Relaxed structures from a DFT study of an N dangling bond (backed by two Al and one Ga) near the interface of SiO2 on the polar faces of Al0.25Ga0.75N

They can include metastable forms and reference structures, such as a clean host or a free molecule. Learned potentials proposed many of the starting structures, and made any amorphous part.

A reaction's end (Al20Ga59H6N75O73Si33), relaxed in r2SCAN:
266
Lattice="11.4786 0 0 -0.4415 11.4701 0 0.8757 -0.6175 24.9292" pbc="T T T"
N 2.274 8.871 0.424
N 8.479 7.164 0.48
N 4.642 11.059 0.566
N 9.389 4.147 0.677
N 6.223 4.882 0.743
N 3.286 5.718 0.705
N 0.148 6.437 0.69
N 5.407 7.931 0.67
N 1.859 0.373 0.826
N 1.019 3.379 0.843
N 7.808 10.316 0.827
N 10.357 1.121 0.925
N 7.218 1.897 0.864
N 4.107 2.673 0.922
N 10.765 9.558 0.973
Ga 10.304 7.773 1.207
Ga 4.096 9.305 1.209
Ga 6.814 0.069 1.345
Ga 3.74 0.822 1.295
Ga 11.138 4.697 1.343
Ga 8.022 5.405 1.254
Ga 1.898 7.02 1.27
Ga 7.229 8.51 1.298
Al 0.982 10.03 1.344
Ga 9.004 2.384 1.419
Ga 2.775 3.966 1.413
Al 5.011 6.172 1.372
Al 9.529 10.8 1.446
Al 0.577 1.638 1.459
Ga 5.89 3.153 1.491
N 8.024 5.44 3.239
N 1.97 7.013 3.248
N 10.266 7.685 3.229
N 7.158 8.481 3.248
N 4.109 9.221 3.209
N 1.137 9.991 3.247
N 6.771 0.083 3.294
N 3.722 0.851 3.266
N 0.627 1.632 3.316
N 2.804 3.993 3.346
N 11.167 4.679 3.283
N 5.002 6.215 3.27
N 9.422 10.811 3.334
N 8.97 2.405 3.355
N 5.901 3.199 3.401
Ga 10.775 9.491 3.803
Ga 1.954 0.325 3.894
Ga 10.318 1.119 3.939
Ga 4.117 2.648 3.937
Ga 1.028 3.427 3.942
Ga 9.386 4.21 3.926
Al 6.314 4.969 3.916
Al 3.259 5.744 3.902
Ga 0.154 6.475 3.879
Ga 8.514 7.214 3.892
Al 5.428 7.985 3.859
Al 2.392 8.756 3.894
Ga 7.659 10.271 3.92
Ga 4.571 11.018 3.909
Ga 7.205 1.867 3.965
N 1.941 0.342 5.834
N 6.323 4.968 5.813
N 3.232 5.751 5.806
N 8.517 7.241 5.85
N 5.414 8.023 5.774
N 2.412 8.729 5.818
N 10.775 9.508 5.79
N 10.32 1.115 5.873
N 7.189 1.835 5.901
N 4.113 2.644 5.878
N 0.995 3.441 5.874
N 9.441 4.213 5.873
N 0.191 6.444 5.855
N 7.618 10.305 5.879
N 4.598 11.005 5.879
Al 1.929 6.976 6.425
Ga 10.304 7.745 6.444
Ga 1.05 10.024 6.442
Ga 9.436 10.772 6.436
Al 6.765 0.084 6.483
Ga 3.702 0.838 6.482
Ga 0.617 1.621 6.476
Ga 8.98 2.396 6.457
Ga 5.896 3.183 6.487
Ga 2.781 3.954 6.453
Al 11.184 4.693 6.454
Ga 8.078 5.461 6.517
Ga 5.011 6.244 6.499
Ga 7.175 8.502 6.497
Al 4.144 9.252 6.453
N 11.186 4.662 8.34
N 1.934 6.956 8.327
N 6.762 0.105 8.382
N 3.677 0.883 8.438
N 0.652 1.575 8.42
N 8.977 2.382 8.378
N 5.866 3.224 8.443
N 2.814 3.914 8.391
N 10.279 7.767 8.4
N 4.183 9.229 8.369
N 1.07 10.09 8.416
N 9.441 10.764 8.381
N 8.037 5.44 8.472
N 5.063 6.243 8.498
N 7.135 8.478 8.465
Al 4.12 2.673 8.946
Ga 0.119 6.461 8.938
Ga 2.383 8.757 8.915
Al 1.959 0.364 9.043
Ga 10.311 1.098 8.971
Ga 7.209 1.906 9.027
Ga 1.035 3.388 9.039
Ga 9.419 4.162 9.02
Ga 3.278 5.68 9.033
Ga 7.662 10.279 9
Ga 4.566 11.039 9.031
Al 6.324 4.947 9.134
Ga 8.519 7.238 9.102
Ga 10.78 9.533 9.066
Al 5.426 8.005 9.153
N 4.09 2.723 10.785
N 10.304 1.116 10.878
N 9.438 4.099 10.934
N 0.156 6.486 10.865
N 2.365 8.684 10.856
N 7.696 10.288 10.922
N 1.993 0.384 10.996
N 7.259 1.912 10.98
N 0.999 3.305 10.985
N 3.208 5.717 11.023
N 8.54 7.241 11.047
N 4.538 11.02 11.023
N 6.322 4.927 11.098
N 5.347 8.075 11.149
N 10.83 9.574 11.071
Al 1.879 6.949 11.184
Ga 6.799 0.11 11.53
Ga 3.804 0.994 11.502
Ga 11.204 4.669 11.518
Ga 9.438 10.828 11.528
Al 0.554 1.536 11.561
Al 9.025 2.365 11.561
Ga 5.824 3.078 11.586
Ga 1.178 10.047 11.566
Ga 2.752 3.888 11.662
Ga 8.168 5.405 11.664
Ga 10.335 7.737 11.74
Ga 7.223 8.537 11.691
Al 3.947 9.332 11.662
Ga 4.981 6.21 11.799
O 5.081 1.982 13.045
O 2.689 9.748 13.113
O 11.721 0.948 13.18
H 2.804 3.778 13.181
O 6.954 -0.064 13.302
O 9.317 2.127 13.254
O 11.407 5.13 13.259
H 10.545 7.853 13.254
O 8.71 5.258 13.38
O 7.529 8.912 13.462
O 5.003 6.022 13.627
O 9.097 11.031 13.755
Si 10.305 1.076 13.963
Si 7.511 10.406 14.05
Si 10.102 5.233 14.186
O 3.297 7.696 14.61
Si 5.223 2.274 14.654
Si 3.025 9.277 14.681
O 6.406 3.411 14.773
O 4.412 10.046 14.916
Si 4.161 6.358 14.959
O 3.756 2.724 15.173
O 10.17 3.998 15.224
O 10.123 6.547 15.172
O 3.015 5.237 15.257
O 10.644 1.456 15.498
O 5.628 1.019 15.579
O 6.934 10.473 15.576
O 1.173 3.237 15.687
Si 2.705 3.755 15.835
O 1.917 9.536 15.833
O 7.779 5.586 15.896
Si 5.388 10.917 15.866
Si 11.085 2.951 16.011
Si 7.144 4.072 16.067
O 5.072 6.597 16.322
Si 8.975 6.666 16.285
O 8.662 8.265 16.516
O 8.151 3.004 16.747
O 10.954 9.642 16.663
O 5.941 4.279 17.143
Si 1.004 9.397 17.179
O 2.97 3.803 17.411
Si 9.498 9.387 17.353
O 4.886 10.564 17.358
O 10.644 3.061 17.58
O 8.646 10.746 17.63
Si 5.615 5.782 17.652
O 9.497 6.181 17.743
O 1.132 7.957 17.963
Si 9.089 2.968 18.081
O 1.467 10.56 18.235
O 6.945 6.294 18.479
O 4.414 5.667 18.717
Si 3.164 4.632 18.761
Si 5.386 -0.444 18.907
O 8.904 1.589 18.885
Si 8.452 5.787 18.92
O 9.89 8.9 18.854
Si 8.494 0.038 18.957
O 1.871 5.566 19.025
O 4.505 0.909 19.116
O 8.598 4.173 19.067
O 6.918 -0.065 19.151
Si 1.416 7.085 19.328
Si 1.689 -0.333 19.746
O 3.453 3.457 19.823
O 4.453 9.758 19.82
O 2.099 1.221 19.93
Si 3.594 1.872 20.07
O 2.613 7.843 20.12
Si 9.969 9.839 20.184
O 11.196 10.884 20.162
O 8.917 6.51 20.284
O 11.592 6.882 20.29
O 8.665 10.772 20.269
Si 3.271 9.171 20.763
O 2.147 10.332 20.826
Si 10.198 7.122 21.066
O 10.088 8.722 21.327
O 4.309 1.862 21.517
O 5.892 -0.242 22.045
O 3.623 8.818 22.332
Si 5.25 1.118 22.571
O 10.104 6.444 22.565
O 6.154 8.636 23.128
O 5.367 4.248 23.193
O 1.598 7.252 23.174
O 11.47 4.246 23.264
O 2.753 4.674 23.334
O 6.373 1.942 23.404
O 10.159 1.912 23.362
O 8.762 4.101 23.37
O 7.386 6.261 23.384
O 8.282 -0.571 23.548
O 1.515 0.878 23.466
O 4.631 6.648 23.529
O 8.753 8.324 23.541
Ga 6.09 10.376 23.505
Si 2.717 8.294 23.582
H 0.758 9.701 23.577
O 1.75 9.817 23.581
O 10.413 10.339 23.559
O 4.119 0.476 23.655
Ga 7.003 3.727 23.732
Ga 1.179 5.531 23.682
Si 8.952 6.736 23.677
Si 10.187 3.455 23.792
Si 4.195 5.086 23.833
Si 6.137 7.242 23.825
Ga 11.238 0.612 23.899
Si 2.665 -0.044 24.03
Si 8.938 9.837 23.992
H 1.918 2.765 24.747
H 8.073 1.253 24.768
H 5.111 2.107 24.839

A reaction's end (Al20Ga59H6N75O73Si33), relaxed in HSE06:
266
Lattice="11.4786 0 0 -0.4415 11.4701 0 0.8757 -0.6175 24.9292" pbc="T T T"
N 8.497 7.177 0.495
N 2.304 8.836 0.458
N 4.626 11.062 0.601
N 9.405 4.156 0.696
N 3.297 5.714 0.732
N 0.164 6.443 0.719
N 5.424 7.931 0.7
N 6.241 4.891 0.755
N 1.885 0.412 0.879
N 10.373 1.133 0.942
N 7.226 1.903 0.881
N 1.036 3.391 0.862
N 10.759 9.563 0.855
N 7.786 10.32 0.859
N 4.136 2.692 0.964
Ga 10.296 7.711 1.24
Ga 4.096 9.298 1.226
Ga 3.748 0.846 1.325
Ga 11.156 4.697 1.349
Ga 8.03 5.407 1.257
Ga 1.924 7.031 1.276
Ga 7.222 8.51 1.315
Al 1.057 10.063 1.289
Ga 6.795 0.083 1.361
Ga 9.014 2.392 1.416
Ga 2.79 3.971 1.435
Al 5.021 6.171 1.385
Al 9.49 10.854 1.445
Al 0.595 1.653 1.467
Ga 5.911 3.169 1.51
N 8.037 5.451 3.246
N 10.276 7.721 3.218
N 4.109 9.227 3.227
N 1.106 9.983 3.207
N 6.777 0.089 3.31
N 3.73 0.855 3.295
N 0.63 1.644 3.329
N 11.172 4.691 3.293
N 5.009 6.219 3.284
N 1.975 7.014 3.262
N 7.162 8.484 3.262
N 9.447 10.795 3.317
N 8.976 2.406 3.358
N 5.912 3.206 3.42
N 2.81 3.999 3.368
Ga 1.953 0.328 3.88
Ga 10.327 1.124 3.931
Ga 1.032 3.438 3.95
Ga 9.393 4.212 3.929
Al 6.323 4.977 3.924
Al 3.264 5.751 3.913
Ga 0.167 6.483 3.878
Ga 8.515 7.222 3.897
Al 5.426 7.989 3.868
Al 2.387 8.759 3.887
Ga 10.785 9.501 3.864
Ga 7.663 10.274 3.918
Ga 4.577 11.02 3.923
Ga 7.212 1.873 3.973
Ga 4.124 2.656 3.951
N 1.941 0.341 5.825
N 6.328 4.975 5.819
N 3.235 5.758 5.815
N 8.525 7.248 5.849
N 5.418 8.027 5.779
N 2.406 8.74 5.813
N 10.777 9.513 5.812
N 10.321 1.113 5.866
N 7.193 1.84 5.907
N 4.116 2.651 5.889
N 0.997 3.445 5.879
N 9.443 4.216 5.874
N 0.188 6.453 5.852
N 7.625 10.31 5.875
N 4.6 11.009 5.887
Al 1.93 6.984 6.421
Al 4.145 9.255 6.449
Ga 9.434 10.782 6.446
Al 6.768 0.088 6.483
Ga 3.701 0.842 6.478
Ga 0.619 1.623 6.47
Ga 8.984 2.399 6.455
Ga 5.899 3.189 6.487
Ga 2.782 3.96 6.455
Al 11.185 4.698 6.452
Ga 8.082 5.466 6.516
Ga 5.014 6.249 6.5
Ga 10.305 7.745 6.458
Ga 7.177 8.508 6.495
Ga 1.058 10.033 6.453
N 11.185 4.668 8.335
N 1.933 6.962 8.325
N 6.763 0.108 8.378
N 3.674 0.885 8.432
N 0.651 1.578 8.412
N 8.979 2.385 8.373
N 5.868 3.229 8.441
N 2.812 3.92 8.389
N 10.278 7.771 8.404
N 4.181 9.232 8.362
N 1.068 10.094 8.417
N 9.441 10.767 8.382
N 8.037 5.445 8.467
N 5.064 6.247 8.493
N 7.136 8.482 8.46
Al 4.119 2.677 8.936
Ga 0.119 6.463 8.933
Ga 2.385 8.762 8.909
Al 1.957 0.37 9.039
Ga 10.311 1.102 8.966
Ga 7.21 1.91 9.018
Ga 1.034 3.391 9.031
Ga 9.417 4.166 9.013
Ga 3.28 5.684 9.026
Ga 7.66 10.283 8.997
Ga 4.564 11.041 9.02
Al 6.322 4.952 9.133
Ga 8.515 7.24 9.101
Al 5.425 8.008 9.147
Ga 10.778 9.537 9.069
N 4.088 2.725 10.773
N 2.361 8.689 10.846
N 10.3 1.116 10.868
N 9.434 4.106 10.923
N 0.157 6.488 10.856
N 7.695 10.292 10.914
N 1.991 0.386 10.99
N 7.256 1.915 10.966
N 0.992 3.309 10.976
N 3.205 5.723 11.009
N 8.536 7.243 11.041
N 4.532 11.022 11.008
N 6.315 4.932 11.094
N 5.345 8.079 11.138
N 10.827 9.579 11.068
Al 1.877 6.954 11.162
Ga 6.795 0.113 11.512
Ga 3.8 0.997 11.48
Al 0.548 1.539 11.546
Al 9.024 2.369 11.542
Ga 11.198 4.673 11.515
Ga 9.434 10.832 11.532
Ga 5.822 3.081 11.572
Ga 2.749 3.892 11.642
Ga 1.175 10.049 11.553
Ga 8.162 5.407 11.657
Ga 10.334 7.737 11.731
Ga 7.22 8.543 11.677
Al 3.943 9.333 11.652
Ga 4.973 6.217 11.794
O 5.08 1.999 13.03
O 2.697 9.719 13.107
O 11.713 0.945 13.16
O 9.318 2.135 13.232
H 2.803 3.783 13.165
O 11.38 5.147 13.25
H 10.546 7.851 13.249
O 6.936 -0.07 13.281
O 8.694 5.254 13.373
O 7.528 8.921 13.443
O 4.975 6.056 13.622
O 9.082 11.044 13.715
Si 10.299 1.083 13.939
Si 7.499 10.413 14.027
Si 10.081 5.237 14.183
Si 5.208 2.275 14.641
O 3.275 7.694 14.661
Si 3.009 9.274 14.689
O 6.38 3.416 14.783
O 4.388 10.048 14.931
Si 4.142 6.353 14.967
O 3.734 2.71 15.147
O 10.168 4.001 15.215
O 3.003 5.22 15.236
O 10.088 6.547 15.171
O 10.634 1.457 15.472
O 6.926 10.48 15.55
O 5.615 1.017 15.554
O 1.16 3.228 15.68
Si 2.691 3.743 15.819
O 1.878 9.548 15.813
O 7.753 5.58 15.898
Si 5.382 10.921 15.855
Si 11.073 2.947 15.999
Si 7.125 4.067 16.074
O 5.051 6.56 16.334
Si 8.947 6.659 16.289
O 8.639 8.254 16.528
O 8.144 3.005 16.737
O 10.918 9.646 16.653
O 5.936 4.258 17.161
Si 0.968 9.389 17.162
O 2.971 3.788 17.387
Si 9.472 9.382 17.357
O 4.915 10.578 17.355
O 10.629 3.046 17.565
O 8.608 10.73 17.636
Si 5.592 5.754 17.668
O 9.465 6.168 17.742
O 1.081 7.934 17.915
Si 9.077 2.958 18.071
O 1.435 10.534 18.231
O 6.92 6.268 18.496
Si 3.129 4.605 18.747
O 4.387 5.629 18.727
Si 5.385 -0.459 18.91
O 8.886 1.58 18.868
Si 8.431 5.768 18.922
O 9.877 8.906 18.854
Si 8.478 0.032 18.964
O 1.827 5.537 18.977
O 4.497 0.887 19.116
O 8.589 4.156 19.062
O 6.909 -0.074 19.19
Si 1.384 7.062 19.276
Si 1.692 -0.381 19.756
O 3.392 3.424 19.804
O 4.455 9.727 19.791
O 2.111 1.166 19.964
O 2.613 7.804 20.013
Si 3.591 1.848 20.075
Si 9.96 9.836 20.186
O 11.2 10.859 20.181
O 8.911 6.485 20.282
O 11.579 6.891 20.272
O 8.672 10.786 20.272
Si 3.275 9.099 20.715
O 2.149 10.253 20.801
Si 10.186 7.122 21.053
O 10.043 8.713 21.323
O 4.346 1.889 21.498
O 5.795 -0.25 22.107
O 3.643 8.654 22.239
Si 5.248 1.164 22.6
O 10.094 6.463 22.563
O 5.363 4.207 23.237
O 6.148 8.639 23.182
O 11.48 4.291 23.3
O 1.568 7.313 23.263
O 6.437 1.948 23.378
O 10.217 1.923 23.392
O 8.786 4.103 23.399
O 2.766 4.704 23.358
O 7.402 6.26 23.41
O 1.554 0.873 23.524
Ga 6.027 10.378 23.541
O 8.212 -0.563 23.594
O 4.681 6.617 23.561
O 8.735 8.332 23.581
Si 2.713 8.378 23.559
O 10.342 10.348 23.646
O 4.131 0.663 23.742
Ga 7.023 3.72 23.733
Ga 1.204 5.572 23.694
Si 8.959 6.747 23.684
O 2.029 9.864 23.686
Si 10.216 3.466 23.809
Ga 11.286 0.592 23.891
Si 4.214 5.081 23.86
Si 6.155 7.238 23.855
Si 8.871 9.855 24.021
Si 2.728 -0.055 24.051
H 8.065 1.254 24.787
H 1.94 2.754 24.768
H 11.58 9.045 24.765
H 5.106 2.109 24.881

A reaction's end (Al20Ga59H6N75O73Si33), relaxed in HSE06:
266
Lattice="11.4786 0 0 -0.4415 11.4701 0 0.8757 -0.6175 24.9292" pbc="T T T"
N 2.279 8.857 0.439
N 8.488 7.167 0.495
N 4.628 11.071 0.594
N 9.393 4.15 0.694
N 3.288 5.725 0.723
N 0.151 6.456 0.708
N 5.418 7.936 0.702
N 6.234 4.893 0.756
N 7.781 10.323 0.85
N 1.869 0.412 0.859
N 10.352 1.121 0.921
N 7.214 1.902 0.884
N 1.018 3.392 0.858
N 10.723 9.593 0.912
N 4.119 2.695 0.958
Ga 10.313 7.794 1.21
Ga 4.072 9.305 1.217
Ga 3.727 0.846 1.32
Ga 11.145 4.717 1.347
Ga 8.026 5.412 1.268
Ga 1.906 7.046 1.268
Ga 7.223 8.493 1.325
Al 0.967 10.053 1.278
Ga 6.785 0.088 1.383
Ga 8.998 2.393 1.431
Ga 2.776 3.98 1.43
Al 5.01 6.175 1.385
Al 0.586 1.647 1.47
Ga 5.894 3.172 1.511
Al 9.514 10.812 1.483
N 8.024 5.45 3.249
N 10.264 7.705 3.228
N 4.103 9.231 3.218
N 1.115 9.995 3.218
N 6.763 0.091 3.317
N 3.718 0.861 3.288
N 0.613 1.644 3.326
N 11.162 4.692 3.289
N 4.999 6.221 3.282
N 1.966 7.019 3.255
N 7.155 8.487 3.264
N 9.413 10.818 3.35
N 8.966 2.412 3.361
N 5.9 3.209 3.419
N 2.799 4.003 3.362
Ga 10.776 9.5 3.816
Ga 1.943 0.325 3.881
Ga 10.313 1.13 3.949
Ga 4.112 2.66 3.949
Ga 1.021 3.44 3.946
Ga 9.386 4.219 3.931
Al 6.312 4.98 3.926
Al 3.252 5.756 3.909
Ga 0.154 6.489 3.876
Ga 8.515 7.223 3.899
Al 5.417 7.992 3.866
Al 2.378 8.766 3.884
Ga 7.647 10.277 3.936
Ga 4.559 11.022 3.922
Ga 7.201 1.879 3.978
N 1.932 0.347 5.827
N 6.318 4.976 5.82
N 3.227 5.759 5.812
N 5.408 8.03 5.777
N 2.401 8.74 5.813
N 10.767 9.516 5.794
N 10.312 1.121 5.877
N 7.184 1.843 5.909
N 4.107 2.653 5.887
N 0.989 3.447 5.876
N 9.435 4.219 5.875
N 0.183 6.453 5.853
N 8.513 7.249 5.852
N 7.611 10.31 5.886
N 4.589 11.012 5.886
Al 1.922 6.985 6.42
Ga 10.298 7.751 6.445
Al 4.136 9.256 6.448
Ga 1.044 10.033 6.439
Ga 9.428 10.779 6.438
Al 6.756 0.09 6.487
Ga 3.691 0.845 6.478
Ga 0.612 1.627 6.471
Ga 8.974 2.403 6.461
Ga 5.888 3.191 6.489
Ga 2.774 3.963 6.453
Al 11.178 4.701 6.451
Ga 8.073 5.468 6.517
Ga 5.004 6.252 6.499
Ga 7.167 8.507 6.499
N 11.178 4.668 8.335
N 1.927 6.963 8.325
N 6.753 0.111 8.38
N 3.668 0.887 8.433
N 0.644 1.581 8.413
N 8.97 2.388 8.377
N 5.859 3.23 8.443
N 2.806 3.921 8.388
N 10.27 7.771 8.396
N 4.175 9.233 8.362
N 1.06 10.095 8.411
N 9.432 10.769 8.377
N 8.03 5.445 8.468
N 5.056 6.248 8.493
N 7.128 8.482 8.462
Al 4.111 2.679 8.938
Ga 0.111 6.466 8.928
Ga 2.377 8.764 8.904
Al 1.948 0.37 9.03
Ga 10.303 1.102 8.963
Ga 7.202 1.912 9.02
Ga 1.028 3.393 9.03
Ga 9.411 4.167 9.014
Ga 3.274 5.685 9.026
Ga 7.652 10.284 8.994
Ga 4.557 11.041 9.02
Al 6.316 4.953 9.134
Ga 8.509 7.241 9.098
Al 5.418 8.009 9.148
Ga 10.768 9.537 9.058
N 4.082 2.724 10.777
N 2.353 8.692 10.844
N 10.295 1.117 10.866
N 9.43 4.106 10.924
N 0.15 6.489 10.852
N 7.688 10.293 10.911
N 1.983 0.385 10.983
N 7.251 1.915 10.968
N 0.989 3.31 10.974
N 3.2 5.724 11.011
N 8.53 7.242 11.039
N 4.527 11.021 11.008
N 6.311 4.931 11.095
N 5.339 8.079 11.139
N 10.815 9.578 11.058
Al 1.871 6.955 11.158
Ga 6.788 0.114 11.514
Ga 3.792 0.992 11.469
Al 0.543 1.541 11.54
Al 9.019 2.369 11.542
Ga 11.195 4.674 11.511
Ga 1.16 10.048 11.525
Ga 9.426 10.833 11.525
Ga 5.818 3.081 11.576
Ga 2.743 3.893 11.645
Ga 8.159 5.407 11.659
Ga 10.326 7.737 11.727
Ga 7.215 8.543 11.675
Al 3.938 9.333 11.657
Ga 4.97 6.217 11.793
O 5.092 2.001 13.035
O 2.731 9.704 13.113
O 11.716 0.951 13.156
O 9.317 2.136 13.233
H 2.799 3.782 13.169
O 11.387 5.143 13.247
H 10.542 7.852 13.245
O 6.936 -0.075 13.283
O 8.701 5.254 13.374
O 7.533 8.92 13.441
O 4.985 6.049 13.621
O 9.087 11.044 13.708
Si 10.302 1.084 13.935
Si 7.507 10.411 14.024
Si 10.09 5.232 14.181
Si 5.222 2.268 14.644
O 3.291 7.683 14.68
Si 3.034 9.264 14.693
O 6.396 3.407 14.793
Si 4.159 6.342 14.97
O 4.412 10.033 14.952
O 3.748 2.7 15.152
O 10.18 3.998 15.216
O 3.02 5.21 15.24
O 10.102 6.542 15.17
O 10.64 1.454 15.469
O 5.627 1.01 15.56
O 6.949 10.482 15.552
O 1.174 3.221 15.681
Si 2.706 3.733 15.82
O 1.894 9.544 15.809
O 7.772 5.566 15.906
Si 5.405 10.916 15.865
Si 11.086 2.941 15.997
Si 7.144 4.053 16.084
O 5.077 6.545 16.333
Si 8.963 6.648 16.291
O 8.651 8.243 16.532
O 8.162 2.99 16.748
O 10.935 9.634 16.655
O 5.959 4.245 17.175
Si 0.988 9.387 17.157
O 2.987 3.779 17.389
Si 9.488 9.37 17.356
O 4.951 10.574 17.369
O 10.649 3.038 17.566
O 8.627 10.718 17.647
Si 5.616 5.745 17.67
O 9.488 6.159 17.743
O 1.111 7.941 17.927
Si 9.1 2.947 18.078
O 1.451 10.543 18.217
O 6.944 6.261 18.499
Si 3.152 4.602 18.744
O 4.41 5.626 18.727
Si 5.412 -0.463 18.923
O 8.918 1.57 18.881
Si 8.454 5.76 18.923
O 9.898 8.888 18.852
Si 8.503 0.023 18.975
O 1.855 5.538 18.973
O 4.519 0.881 19.122
O 8.615 4.149 19.069
O 6.934 -0.074 19.211
Si 1.415 7.06 19.282
Si 1.713 -0.378 19.743
O 3.416 3.423 19.804
O 4.482 9.724 19.808
O 2.128 1.168 19.957
O 2.639 7.799 20.034
Si 3.61 1.847 20.071
Si 9.99 9.822 20.176
O 11.221 10.855 20.173
O 8.933 6.488 20.279
O 11.606 6.871 20.269
O 8.698 10.765 20.279
Si 3.296 9.101 20.729
O 2.167 10.254 20.788
Si 10.216 7.104 21.051
O 10.105 8.704 21.321
O 4.359 1.89 21.498
O 5.829 -0.238 22.11
O 3.654 8.685 22.266
Si 5.256 1.168 22.602
O 10.113 6.436 22.555
O 5.359 4.213 23.231
O 1.566 7.312 23.213
O 6.223 8.66 23.207
O 11.489 4.274 23.309
O 2.767 4.722 23.346
O 10.182 1.935 23.371
O 6.438 1.954 23.39
O 8.781 4.132 23.4
O 7.413 6.281 23.401
O 1.552 0.876 23.482
O 4.7 6.629 23.547
O 10.338 10.373 23.524
O 8.265 -0.559 23.553
O 8.839 8.317 23.558
Si 2.676 8.398 23.559
O 1.966 9.881 23.629
Ga 6.041 10.399 23.553
O 4.128 0.648 23.726
Ga 7.015 3.733 23.743
Ga 1.201 5.584 23.692
Si 8.979 6.712 23.687
H 11.068 9.739 23.666
Si 10.204 3.482 23.813
Ga 11.308 0.696 23.93
Si 4.214 5.097 23.851
Si 6.164 7.247 23.859
Si 2.719 -0.058 24.038
Si 8.826 9.81 24.045
H 8.053 1.263 24.791
H 1.931 2.77 24.765
H 5.092 2.117 24.876
